Computed values

DD-PBE0 on HSE06 geometries gives a complex of Al-site Ge and Al-site Zr in sapphire (Al₂O₃) (charge -1, spin 1/2, about C3 symmetry, nucleus: Ge with 3 O at 2.00 to 2.01 Å, part of the defect and with the most spin) (remark: the isotropic part lacks core polarization) a ⁷³Ge isotropic HF parameter a of -204 MHz and a uniaxial part (A∥ − A_iso)/2 of the Ge-73 hyperfine tensor of -27.5 MHz.
binary-encounter-Bethe (BEB) theory on G0W0 levels//ωB97X-D3(BJ) gives gaseous SiMe3(O2CH) (name: (formato)trimethylsilane) (remark: not checked against measurements) an incident electron energy at maximum ionization cross section of 78 eV.
RPBE//rev-vdW-DF2 predicts that BH₃* dissociation to BH₂* + H* on O/Ru(0001) with 11.8 O atoms/nm² (surface cell area 1.02 nm²) (remark: not checked against measurements) has a ΔE_rxn (species adsorbed separately) of -0.01 eV.
ωB97M-V/C-PCM//B3LYP-D4 predicts that the aqueous cleavage of the Si-C bond of SiF3-CH2CH2SiH3 (a cluster model of SiC or SiCO) by OH⁻ (3 further explicit waters, etchant at 1 mol/L, associative path) (remark: this method missed its lab check) has a ΔG‡ at 25 °C (maximum rise in G from the reactants or any prior minimum) of 139.5 kJ/mol and a log10 k (Eyring, per bond, k in s⁻¹, 25 °C, 1 M etchant) of -11.6.
r2SCAN+rVV10 on rescaled rev-vdW-DF2 geometries gives Rh-doped Ir(100) (one substitutional dopant, site 1.8 Å below the surface) (remark: the same calculation in rev-vdW-DF2 missed its lab check on pure metals; the real surface reconstructs, unlike this one) a substitution energy of Rh for Ir relative to bulk Rh and bulk Ir of -0.07 eV and an energy of segregation from the corresponding site 3.8 Å deep to this site (negative if favorable) of 0.03 eV.
DFT (r2SCAN) gives an O atom (bonded to 2 Ga and 1 Zn; 3.24 Å from the defect) at an O vacancy holding one H (charge -1; as H on metal; the missing O was bonded to 3 Ga; nearest metals Ga at 1.6 Å, Ga at 1.7 Å, Ga at 2.1 Å, Ga at 3.4 Å and Ga at 3.5 Å) in amorphous In-Ga-Zn oxide (In:Ga:Zn = 1:4:1) (remark: such values missed their lab check; a learned potential made the glass; metals trap two of the electrons, and in HSE06 such forms are almost never as stable as charge +1; the sign means little, as η is near 1) a nuclear quadrupole coupling constant C_Q of ¹⁷O of 5.30 MHz and a η (EFG) of 0.95.
HSE06 on r2SCAN geometries predicts that wurtzite CdS (P63mc) with Cl on 6.25% of the S sites (1.2×10²¹ cm⁻³) (periodic array of neutral dopants, at the undoped r2SCAN+rVV10 lattice, no spin-orbit coupling) (remark: this method missed its lab check) has a Burstein–Moss shift of the undoped host at the same electron concentration in the rigid-band approximation of 1.634 eV, a rigid-band conductivity effective mass of the pure host at the same free-electron density of 0.481 m_e and a bare plasma frequency ω_p of the pristine host under rigid-band n-type doping to the same carrier density of 1.89 eV.
r2SCAN + a Boltzmann size-effect model gives CaAu₂ (Imma, orthorhombic) ((111) single crystal, in-plane transport perpendicular to [11̄0], fully diffuse surface scattering (p = 0)) (remark: not checked against measurements; its bulk resistivity comes from a calculation that missed its lab check) a 295 K resistivity of a 5 nm-thick film of 26.0 uOhm cm, a 295 K resistivity of a 10 nm-thick film of 19.4 uOhm cm and a 295 K resistivity of a 20 nm-thick film of 15.8 uOhm cm.